DFT results

When Cs2LaYSe4 (cesium lanthanum yttrium selenide) [P-3m1, no. 164] is calculated with r²SCAN+rVV10, the conduction-band effective mass parallel to the ab plane is 0.55 m_0 and the electron mass parallel to the c-axis is 0.64 m_0. When CsAg3SeS [P3m1, no. 156] is calculated with r²SCAN+rVV10, the conduction-band effective mass parallel to the ab plane is 0.53 m_0 and the electron mass parallel to the c-axis is 0.64 m_0. We ran r2SCAN on Li2CdIrF8 (lithium cadmium iridium fluoride) [Cmmm, no. 65] and found that its m_e* along b is 29 m_0. When Zn2TeS [Cm, no. 8] is calculated with r2SCAN, the conduction-band effective mass 29° off the bc-plane normal is 0.16 m_0, the m_e* along b is 0.17 m_0 and the electron m* at 29° relative to the c axis is 0.17 m_0. When Cs3Mo2Cl9 (cesium molybdenum chloride) [P6_3/mmc, no. 194] is calculated with r²SCAN+U+rVV10, the conduction-band effective mass parallel to the ab plane is 3.2 m_0 and the electron mass parallel to the c-axis is 42 m_0. When NaTlTiO3 (sodium thallium titanium oxide) [C2/c, no. 15] is calculated with r2SCAN, the m_e* along b is 0.37 m_0, the electron effective mass at 8° from [101] is 0.98 m_0 and the electron effective mass at 12° from [10−1] is 1.2 m_0. When TaAsO4 [C2/m, no. 12] is calculated with r²SCAN+rVV10, the m_e* along b is 2.0 m_0, the electron effective mass at 6° from [101] is 2.1 m_0 and the electron effective mass at 15° from [10−1] is 4.3 m_0. We ran r²SCAN+rVV10 on C12H16Cl4N2O6Pt [P-1, no. 2] and found that its electron effective mass at 3° from [01−1] is 2.0 m_0, its electron effective mass at 19° from [1−1−1] is 2.4 m_0 and its electron effective mass at 18° from [111] is 5.7 m_0. We ran r2SCAN on KCe(CO3)(PO4) [P21] and found that its electron effective mass along [100] is 26 m_0. We ran r²SCAN+rVV10 on Cs2CdZn2S4 (cesium cadmium zinc sulfide) [C2/m, no. 12] and found that its m_e* along b is 0.25 m_0, its electron effective mass at 9° from [10−1] is 0.28 m_0 and its electron effective mass at 30° from [101] is 0.32 m_0. We ran r2SCAN on KNaB12H12 [P1, no. 1] and found that its electron effective mass at 28° from [1−1−1] is 0.52 m_0, its electron effective mass at 8° from [1−11] is 0.55 m_0 and its electron effective mass at 10° from [110] is 0.59 m_0. When Nb3Mo(PO4)6 [R3, no. 146] is calculated with r²SCAN+U, the conduction-band effective mass parallel to the ab plane is 6.7 m_0 and the electron mass parallel to the c-axis is 7.2 m_0. When magnesium amidoborane monoammoniate [P2_1/c, no. 14] is calculated with r²SCAN+rVV10, the m_e* (16° from c*) is 0.82 m_0, the m_e* along b is 1.6 m_0 and the electron effective mass in a direction tilted 16 degrees from the a axis is 4.5 m_0. When PbFe2F8 (lead iron fluoride) [I-42m, no. 121] is calculated with r²SCAN+U, the conduction-band effective mass parallel to the ab plane is 43 m_0. When C4H16Cl2N8NiS4 [I4, no. 79] is calculated with r²SCAN+rVV10, the conduction-band effective mass parallel to the ab plane is 39 m_0. We ran r²SCAN+rVV10 on VTe [P4/nmm] and found that its conduction-band effective mass parallel to the ab plane is 2.5 m_0 and its electron mass parallel to the c-axis is 8.6 m_0. We ran r2SCAN on K2UW2O10 [Pnma] and found that its m_e* along b is 4.2 m_0 and its electron mass parallel to the c-axis is 28 m_0. We ran r2SCAN on potassium chlorite [Cmcm, no. 63] and found that its electron effective mass along [100] is 0.84 m_0, its m_e* along b is 0.86 m_0 and its electron mass parallel to the c-axis is 5.5 m_0. We ran r2SCAN on hollandite titanium(IV) oxide [I4/m, no. 87] and found that its conduction-band effective mass parallel to the ab plane is 1.9 m_0 and its electron mass parallel to the c-axis is 1.9 m_0. As measured, TiO2 (anatase, I41/amd) has an electron mass of 1 m_e (approximate). We ran r²SCAN+rVV10 on nickel phosphorus triselenide [R-3, no. 148] and found that its conduction-band effective mass parallel to the ab plane is 1.5 m_0 and its electron mass parallel to the c-axis is 5.2 m_0. When ZnNiFeF6 (zinc nickel iron fluoride) [P4_2nm, no. 102] is calculated with r²SCAN+U, the conduction-band effective mass parallel to the ab plane is 0.52 m_0 and the electron mass parallel to the c-axis is 0.47 m_0. We ran r²SCAN+rVV10 on Cs3La2TbTe6 (cesium lanthanum terbium telluride) [C2/m, no. 12] and found that its m_e* (2° from c*) is 0.63 m_0 and its effective mass of electrons in the plane perpendicular to that direction is 0.49 m_0. We ran r2SCAN on scheelite zirconium orthogermanate and found that its conduction-band effective mass parallel to the ab plane is 0.91 m_0 and its electron mass parallel to the c-axis is 3.7 m_0. When TbDyNBrCl2 [C2/m, no. 12] is calculated with r²SCAN+rVV10, the m_e* along b is 0.75 m_0, the electron effective mass along [10−1] is 1.1 m_0 and the m_e* (24° from c*) is 2.3 m_0.